With a collision-limit estimate on ωB97M-V//PBE0-D3(BJ), we obtain for the gas-phase reaction W(O)Me4 → W(O)Me3 + Me (remark: not checked against measurements) a log10(k∞,max/s⁻¹) at 200 °C of -1.7, a log10(k∞,max/s⁻¹) at 300 °C of 1.9 and a log10(k∞,max/s⁻¹) at 400 °C of 4.4.

With a collision-limit estimate on ωB97M(2)//PBE0-D3(BJ), we obtain for the gas-phase reaction Fe(triaz)3 → Fe(triaz)2 + triaz (triaz: 1,3-diisopropyltriazenido) (remark: not checked against measurements; the functionals disagree widely; far from the other functionals; a ground state's spin is unsure) a log10(k∞,max/s⁻¹) at 300 °C of 0.5.

Calculations on the gas-phase reaction Sn(Me-amd)2 → Sn(Me-amd) + Me-amd (Me-amd: N,N'-dimethylacetamidinato) with a collision-limit estimate on CCSD(T)//PBE0-D3(BJ) (remark: not checked against measurements; the program warned about an electronic state) yield a log10(k∞,max/s⁻¹) at 200 °C of -13.6, a log10(k∞,max/s⁻¹) at 300 °C of -7.7 and a log10(k∞,max/s⁻¹) at 400 °C of -3.6.

With a collision-limit estimate on ωB97M(2)//PBE0-D3(BJ), we obtain for the gas-phase reaction W(CO)5(NCMe) → W(CO)4(NCMe) + CO (NCMe: acetonitrile) (remark: not checked against measurements) a log10(k∞,max/s⁻¹) at 200 °C of -1.4, a log10(k∞,max/s⁻¹) at 300 °C of 2.1 and a log10(k∞,max/s⁻¹) at 400 °C of 4.5.